With RPBE ΔSCF on r2SCAN+rVV10 geometries, we obtain for a surface Mo atom (bonded to 10 Mo, and to 2 Cl of the adsorbate; 0.1 Å above the adsorbate-free surface's top heavy atom) beside reacted WCl6 (split into Cl2W (on Mo) and 4 × Cl (on Mo)) on bare Mo(110) (coverage 0.89 per nm²) (remark: its lab check passed, but had no case like this; other products may be lower) a Mo 3d5/2 core-level binding energy (CLBE, Fermi-level reference, aligned to one measured peak) of 227.83 eV and a Mo 3d5/2 relative binding energy (substrate line set to zero) of -0.06 eV.
With r2SCAN ΔSCF, we obtain for a Mo atom (bonded to 2 O at 2.15 to 2.25 Å and 7 Mo at 2.54 to 3.12 Å; 3.0 Å from the defect's centre; in the electrode's outer plane) at La on Mo's site (0.6 Å outside the electrode's outer plane) in a stack of amorphous Al2O3 between Mo(110) electrodes with 6.2 more O per nm² (remark: atoms' shifts narrowly missed their lab check; one small model of the interface; the stack has a lower, rebuilt form) a Mo 3d5/2 XPS peak position in binding energy (EF = 0, calibrated to one measured peak) of 227.93 eV and a ΔEB(Mo 3d) relative to the electrode-interior average without the defect of -0.14 eV.
Calculations on a Mo atom (in ClMoO2; bonded to 2 O and Cl, and to 2 O of the surface) of reacted MoO2Cl2 (split into ClMoO2 (on Ga and O) and Cl (on Ga)) on clean β-Ga2O3(010) surface (coverage = 0.73/nm2) with r2SCAN ΔSCF on r2SCAN+rVV10 geometries (remark: its lab check passed, but had no case like this; the surface is metastable, as it has a lower form; its calibration, in a metal, may not carry over; other products may be lower; less sure, as electrons probably drifted into a level that the hole pulls down; functionals disagree widely; less sure for a transition metal in a compound) yield a Mo 3d5/2 core-level binding energy (CLBE, from the surface's pre-adsorption vacuum level, aligned to one measured peak) of 238.34 eV.